cubic Mg5Li3 [Im-3m] by MEAM (force field) => Poisson's ratio (Voigt–Reuss–Hill average) 0.241
triclinic ReSb4 [P-1], (010)-oriented surface, thickness t = 12.9 Å by optB88-vdW => DOS within ~0.2 eV of EF 0.486 states/eV per atom
monoclinic ordered W0.5Mo0.5S2 [C2/m] by PET-MAD-S 1.6+D3(BJ) (machine-learned potential) => formation enthalpy -1.04 eV atom⁻¹
hexagonal BiCu [P63/mmc], Sb-for-Bi substitution (Sb_Bi), substitution level 1/16 by PET-OMat-S (machine-learned potential) => substitution energy E_sub -0.20 eV
tetragonal IrLaGe3 [I4mm] by DFT (PBEsol) => formation enthalpy -0.77 eV atom⁻¹
Ba2Pd7Hg3O14 [C2/m], Sn substituting for Pd (site 4 of 4), 1 in 7 by WC (remark: doubtful: it includes the strain energy of another functional's geometry) => substitution energy E_sub -0.71 eV
tetragonal TiW2Ta2C5 [I4/mmm] by DFT (PBEsol) => DOS within ~0.2 eV of EF 0.366 states/eV per atom, VRH shear modulus G 208.6 GPa, VRH-averaged elastic modulus E 521.5 GPa, stiffness matrix element C11 601.0 GPa, stiffness matrix element C12 295.2 GPa, stiffness matrix element C13 146.9 GPa
orthorhombic BiInBa2 [Amm2] by DFT (PBE) => theoretical band gap 0.00 eV